compound; symmetry; method; result
monoclinic SnIrSe; P21/c; r²SCAN; splitting between the top two valence bands at the VBM 0.64 eV
tetragonal BaCdPF; P4/nmm; r2SCAN+rVV10; "splitting between the top two valence bands at the VBM 0.00 eV; minimum VB1–VB2 splitting over states near the VBM 0.00 eV; energy separation between the VBM and the opposite-spin valence band edge 0.00 eV"
Sr2PbO4-type Cd2SnO4; -; a calculation of effective masses (r2SCAN on HSE06's structure, without spin-orbit coupling); splitting between the top two valence bands at the VBM 0.02 eV